Computed values

| crystal | space group | system | functional | remark | result |
|---|---|---|---|---|---|
| Ir2Rh | Immm | (001) surface, 8.1 Å film | hybrid DFT (HSE06) | - | electronic DOS in a window of about ±0.2 eV centered on the Fermi energy 0.932 states/eV per atom |
| InGaAl3Sb5 | R3m | - | hybrid DFT (HSE06) | - | heat of formation -0.25 eV per atom |
| tetragonal MgCs2Br4 | I4/mmm, #139 | - | DFT (r2SCAN) | - | theoretical electronic band gap 4.49 eV |
| hexagonal AlTi3C2 | P63/mmc, #194 | Au_Al center, 1 of 8 replaced | hybrid DFT (HSE06) | doubtful: it includes the strain energy of another functional's geometry | substitution energy E_sub 0.33 eV |
| rhombohedral RhCaF6 | R-3, #148 | La_Ca center, 1 of 4 replaced | DFT (r2SCAN) | - | total spin moment per cell 3 μ_B; highest spin magnetic moment among all atomic sites 0.580 μ_B |
| triclinic AlGaMgS3Se | P1, #1 | - | DFT (r2SCAN) | - | lattice parameter a 5.542 Å; lattice constant b 5.614 Å; c lattice constant 6.437 Å; D_calc 3.065 g/cm3; average distance from each atom to its closest neighbor 2.308 Å; avg. distance from Mg to its 4 NNs 2.488 Å |
| TaTi2Ni3Al18 | C2 | - | TM | - | electronic DOS in a window of about ±0.4 eV centered on the Fermi energy 0.392 states/eV per atom |
| monoclinic TiLiP2O7 | P21, #4 | As_P center (site 2 of 2), 1 of 8 replaced | PBEsol+DMFT | - | max. long-lived d moment (PM state) 0.991 μ_B; maximum instantaneous local moment of a d shell 1.356 μ_B |
| triclinic Ba2SiGeTe6 | P1, #1 | - | HSEsol | - | theoretical electronic band gap 0.97 eV |
| ScHf4Zn5 | P4/mmm | - | hybrid DFT (HSE06) | - | theoretical electronic band gap 0.00 eV |
| monoclinic Pb6S4SeTe | Cm, #8 | P_S center (site 4 of 4), 1 of 12 replaced | r2SCAN+rVV10 | - | substitution energy E_sub 2.32 eV |
| Ti2La3N6 | - | (101) slab, ~8 Å thick, indexed on the ordered crystal's axes, outermost Ti replaced by Cr | DFT (r2SCAN) | - | magnetic moment 0.09 Bohr magnetons per atom |
| EuRhAl4Si2 | P4/mmm | Pd substituting for Rh, 1 in 4 | DFT (r2SCAN) | - | electronic DOS in a window of about ±0.4 eV centered on the Fermi energy 0.402 states/eV per atom; spin polarization P close to the Fermi level 43.83 %; total spin moment per cell 27.52 μ_B; highest spin magnetic moment among all atomic sites 6.832 μ_B |
| Sr2Nb2O7 | C2/m | (110) surface, 5.6 Å film | DFT-PBEsol | - | surface energy γ 0.62 J/m^2 |
| ZnN6 | P1 | Ni substituting for Zn, 1 in 4 | DFT (LDA) | - | theoretical energy separation between the highest filled and lowest empty states 0.664 eV |
| orthorhombic Al6Rh3WNb2 | Cmmm, #65 | - | DFT-PBEsol | - | bulk modulus B 185 GPa |
| hexagonal AlTi2 | P63/mmc, #194 | (10-10) surface, d_slab = 3.9 Å | DFT (LDA) | - | theoretical electronic band gap 0.00 eV |
| hexagonal NbTaN2 | P-62m, #189 | (10-10) surface, d_slab = 14.6 Å | PET-OMat-S (machine-learned potential) | - | surface energy γ 2.68 J/m^2 |
| tetragonal SnCaN2 | I-42d, #122 | O_N center, 1 of 16 replaced | hybrid DFT (HSE06) | doubtful: it includes the strain energy of another functional's geometry | substitution energy E_sub -1.79 eV |
| orthorhombic Ti3HfN4 | Pmmm, #47 | - | DFT (r2SCAN) | - | atomic volume 10.1 Å^3/atom |
| tetragonal Cu2MgGeSe4 | I-42m, #121 | (100) surface, d_slab = 8.6 Å | DFT-PBEsol | - | VBM depth below vacuum 5.40 eV |
| wurtz-stannite GaCd2AgS4 | - | I_S center (site 1 of 3), 1 of 16 replaced | DFT (r2SCAN) | - | lattice parameter a 8.234 Å; lattice constant b 7.056 Å; c lattice constant 6.719 Å; mean dopant-site bond length (CN = 4) 2.944 Å; relative change in volume per atom 3.945 % |
| monoclinic CdCuCsSeS | C2/m, #12 | - | vdW-DF2 | doubtful: the cell and its end members may not have kept one structure | E_mix (ref. CsCuCdSe2 and CsCuCdS2, both Cmme) 2.892 meV/atom |
| orthorhombic CaTiO3 | Pnma | Co substituting for Ca, 1 in 8 | DFT-PBEsol | - | substitution energy E_sub 6.24 eV |
| tetragonal Mg2SeTe | P4/mmm, #123 | Sb_Te center, 1 of 8 replaced | DFT-PBEsol | - | substitution energy E_sub 2.01 eV |
| 5H-AlCaSi | - | Ge_Si center (site 3 of 3), 1 of 20 replaced | DFT-PBEsol | - | electronic DOS in a window of about ±0.4 eV centered on the Fermi energy 0.331 states/eV per atom |
| monoclinic SnCoHf2 | P21/m, #11 | (100) surface, d_slab = 10.9 Å | DFT-PBEsol | - | surface energy γ 1.43 J/m^2 |
| trigonal Ni2CoMo2Si4 | P-3m1, #164 | (10-10) surface, d_slab = 13.0 Å | DFT-PBEsol | - | electronic DOS in a window of about ±0.2 eV centered on the Fermi energy 0.769 states/eV per atom |
| monoclinic LaSeO3F | P21/m, #11 | - | HSE12s | - | theoretical electronic band gap 6.01 eV |
| hexagonal Cu3P | - | - | WC | - | electronic DOS in a window of about ±0.4 eV centered on the Fermi energy 0.158 states/eV per atom |
| monoclinic AgPd6Fe2 | C2/m, #12 | (100) surface, d_slab = 8.1 Å | hybrid DFT (HSE06) | - | magnetic moment 0.91 Bohr magnetons per atom |
| orthorhombic Ta2HfC2 | Immm, #71 | v_Ta^{0} center, cell size N_atoms = 35 | r2SCAN+SOC | - | electronic DOS in a window of about ±0.4 eV centered on the Fermi energy 0.319 states/eV per atom |